DFT results

interstitial H near the interface of amorphous Al2O3 on amorphous SiO2, 0.3 Å into the amorphous SiO2 from interface 2, bonded to 1 O at charge +1, bonded to 1 Al at charge -1
functional: HISS
remark: one site in one model; a metastable level in HSE06; a lower state of another sort isn't counted; the H stays a proton, with its electrons on the stack's own atoms; its depth differs with its charge; the same calculation in HSE06 missed its lab check
(+1/0) charge transition level above the VBM of amorphous Al₂O₃: 6.00 eV
(0/-1) charge transition level above the VBM of amorphous Al₂O₃: 3.15 eV